Calculated properties

Task: estimate the transition-state theory on optB88-vdW//r2SCAN+rVV10 result for the reaction OH* + ethanedithiol → C2H5S2* + H2O (ethanedithiol = 1,2-ethanedithiol) on amorphous SiO2 with 4.1 OH per nm² (1.45 nm² cell, gas at 10 Pa) (remark: r2SCAN+rVV10 missed its lab check on sticking probabilities; one patch of a glass that a learned potential made; the slab has a lower form).
Answer: Arrhenius parameter E_a for the rate constant from the adsorbed state at 250 °C 1.71 eV, decadic logarithm of the rate coefficient in s⁻¹ for reaction out of the adsorbed state at 250 °C -6.1, base-10 logarithm of the reverse rate coefficient in s⁻¹ at 250 °C 2.0 and decadic logarithm of the reaction probability per incident molecule at 250 °C -13.3

Task: estimate the transition-state theory on rev-vdW-DF2//r2SCAN+rVV10 result for the reaction N-H* + Ru(tmm)(CO)3 → N-Ru(CO)3(tmm·H)* (Ru(tmm)(CO)3 = tricarbonyl(trimethylenemethane)ruthenium) at a full inhibitor layer of hexafluoroacetylacetone (enol) (bound by Hhfac + NH2* → C5HO2F6* + NH3; 1.7 per nm²), less one molecule per cell, on amorphous Si3N4 with 4.3 NH2 and 4.3 NH per nm² (1.16 nm² cell, gas at 10 Pa) (remark: not checked against measurements; its edge-sharing tetrahedra may be unusually reactive; one patch of a glass that a learned potential made; the slab has a lower form; with estimated vibrations).
Answer: Arrhenius parameter E_a for the rate constant from the adsorbed state at 250 °C 1.03 eV, decadic logarithm of the rate coefficient in s⁻¹ for reaction out of the adsorbed state at 250 °C 3.0, base-10 logarithm of the reverse rate coefficient in s⁻¹ at 250 °C 6.0 and log10(forward TOF / s⁻¹) at 250 °C, without the back reaction -5.1